Compound, Case, Method, Remark, Result
CH3NCH2 adsorbate on Si-terminated Mo3Si(110) bearing 8.9 C atoms nm⁻², 1.35 nm² of surface per periodic cell, optB88-vdW//rev-vdW-DF2, the same calculation in rev-vdW-DF2 missed its lab check on clean surfaces; the surface itself rearranges; may include a further rebuilding of the surface, adsorption energy (negative if bound) -1.54 eV; change in adsorption energy from the clean surface (positive if weaker) 0.12 eV
NiCp2 adsorbed on Al-terminated Ni2Al3(10-11), -, optB88-vdW//rev-vdW-DF2, the same calculation in rev-vdW-DF2 missed its lab check, "adsorption energy (negative if bound) -1.95 eV; formation energy (against Ni(s), CH4(g) and H2(g)) 10.91 eV"
Al/Ru-terminated RuAl(110) with adsorbed CO2, -, r²SCAN+rVV10//rev-vdW-DF2, the same calculation in rev-vdW-DF2 missed its lab check; the slab's lower magnetic state isn't used, "adsorption energy (negative if bound) -0.80 eV; formation energy (against H2O(g), CH4(g) and H2(g)) 1.53 eV"
Ir(hfac)(CO)2 adsorbed on Ir(111) precovered with 15.5 Zn per nm², "1.61 nm² cell, hfac: hexafluoroacetylacetonate", rev-vdW-DF2, this method missed its lab check on clean surfaces, adsorption energy (negative if bound) -1.10 eV
RuCp2 adsorbed on bare α-Al2O3(1-102), "molecular adsorbate, areal density 0.82 nm⁻²", rev-vdW-DF2//r²SCAN+rVV10, not checked against measurements, adsorption energy (negative if bound) -0.64 eV
HI adsorbed on Al-terminated NiAl(100), -, rev-vdW-DF2, "this method missed its lab check; some starts fell apart, so it may be short-lived", adsorption energy (negative if bound) -0.31 eV
Si2H6 adsorbed on Si-terminated MnP-type RhSi(011) (axes b < a < c) precovered with 8.8 Cl per nm², 1.58 nm² cell, optB88-vdW//rev-vdW-DF2, the same calculation in rev-vdW-DF2 missed its lab check on clean surfaces; an adsorbed state may be short-lived, adsorption energy (negative if bound) -0.43 eV
SiHCl3 adsorbed on single-layer WS2 without a substrate, "molecular adsorbate, areal density 0.72 nm⁻²", ωB97M-V//r²SCAN+rVV10, not checked against measurements, adsorption energy (negative if bound) -0.46 eV